Within r2SCAN+rVV10, P42/nmc-phase Hf0.25Zr0.75O2 whose cation sites are 6.25% Al and whose O sites are 1.56% vacant, the vacancies compensating the dopant (cell and ions relaxed to zero stress, single Zr23Hf7Al2O63 SQS cell) (remark: the cell is held, and may deform if free) is found to have an effective frequency of the polar phonons of 198 cm⁻¹.